DFT results

| Formula | Symmetry | Case | Method | Hole conductivity effective mass (directional harmonic mean) [m₀] |
|---|---|---|---|---|
| Ga2TeS | P-3m1 | sheet, 4 layers | DFT-LDA | 0.170 |